* Cd$_2$OTe in I$\bar{4}$2d, No. 122, biaxially strained by -1.5% in the (001) plane: r²SCAN (remark: without LO-TO splitting) ω$_{max}$(Γ) 419 cm-1